First-principles data

At the r2SCAN+U+rVV10 shifted to the HSE06 gap level, (NH4)2CrCl5·H2O (Pnma) shows a long-wavelength refractive index of 1.74, a high-frequency dielectric constant ε<sub>∞</sub> of 3.03, a refractive index at a wavelength of 589 nm of 1.77, a double refraction at long wavelengths of 0.042, a birefringence at a wavelength of 589 nm of 0.046 and an Abbe number of 32.
According to r2SCAN+rVV10 shifted to the HSE06 gap, TlSr2PuBr8 (P2/m) has a long-wavelength refractive index of 1.77, a high-frequency dielectric constant ε<sub>∞</sub> of 3.12, a refractive index at a wavelength of 589 nm of 1.80, a double refraction at long wavelengths of 0.038, a birefringence at a wavelength of 589 nm of 0.041 and an Abbe number of 34.
According to r2SCAN shifted to the HSE06 gap, PaVO<sub>5</sub> (C2/c, monoclinic) has a long-wavelength refractive index of 2.00, a high-frequency dielectric constant ε<sub>∞</sub> of 3.99, a refractive index at a wavelength of 589 nm of 2.06, a double refraction at long wavelengths of 0.085, a birefringence at a wavelength of 589 nm of 0.091 and an Abbe number of 22.
According to r2SCAN+rVV10 shifted to the HSE06 gap, Rb<sub>2</sub>Li<sub>2</sub>ThTe<sub>4</sub> (C2/m, monoclinic) has a long-wavelength refractive index of 2.40, a high-frequency dielectric constant ε<sub>∞</sub> of 5.74, a refractive index at a wavelength of 589 nm of 2.69, a double refraction at long wavelengths of 0.104, a birefringence at a wavelength of 589 nm of 0.137 and a direct absorption edge (α = 1 μm⁻¹) of 2.29 eV.
According to r2SCAN shifted to the HSE06 gap, NaLiGe4O9 (Pca21) has a long-wavelength refractive index of 1.72, a high-frequency dielectric constant ε<sub>∞</sub> of 2.97, a refractive index at a wavelength of 589 nm of 1.75, a double refraction at long wavelengths of 0.003, a birefringence at a wavelength of 589 nm of 0.003 and an Abbe number of 50.
According to r2SCAN+rVV10 shifted to the HSE06 gap, CH<sub>8</sub>GaN (C2/c, monoclinic) has a long-wavelength refractive index of 1.62, a high-frequency dielectric constant ε<sub>∞</sub> of 2.62, a refractive index at a wavelength of 589 nm of 1.64, a double refraction at long wavelengths of 0.052, a birefringence at a wavelength of 589 nm of 0.057 and an Abbe number of 40.
At the r2SCAN shifted to the HSE06 gap level, Bi<sub>2</sub>CuRuO<sub>6</sub> (P2<sub>1</sub>/c, monoclinic) shows a long-wavelength refractive index of 3.22, a high-frequency dielectric constant ε<sub>∞</sub> of 10.3, a double refraction at long wavelengths of 0.843, a birefringence at a wavelength of 589 nm of 2.991, a direct absorption edge (α = 1 μm⁻¹) of 1.66 eV and a theoretical absorption onset energy minus bandgap of 0.18 eV.
At the r2SCAN+rVV10 shifted to the HSE06 gap level, cinnabar-type HgSe (P3221) shows a long-wavelength refractive index of 3.13, a high-frequency dielectric constant ε<sub>∞</sub> of 9.83, a refractive index at a wavelength of 589 nm of 3.63, a double refraction at long wavelengths of 0.263, a birefringence at a wavelength of 589 nm of 0.407 and a direct absorption edge (α = 1 μm⁻¹) of 1.63 eV. Experimentally, HgSe (F-43m) has a refractive index of 3.46 (at 589 nm). Experimentally, HgSe (cubic, F-43m) has an electronic permittivity of 11.